Computed values

dimerized Si0.5Ge0.5(100)-(2×1) with all dimer atoms singly capped by chlorine, etch step Cl2(g) → Cl (held as an anion, near the surface but with no covalent bond to it) + Cl (on a further Ge and a further Si), with the surface's Ge-Si parted (the first reaction of Cl2 near the Si-Ge back bond of (*Ge)2(*GeCl)SiCl), near the site: one Ge that starts bonded to Si at 2.38, Ge at 2.44, Ge at 2.44 and Ge at 2.45 Å, 1.22 nm² cell; r2SCAN+rVV10 (remark: one random arrangement of the alloy); scissile Cl–Cl bond length in the transition-state geometry: 2.10 Å